Calculated properties

r2SCAN + T-matrix predicts that the W_C defect in 4H-carborundum (4H, neutral W_C(h), relaxed off-center, W_i–V_C-like) (remark: not checked against measurements) has a resonance frequency for phonon scattering of 3.7 THz.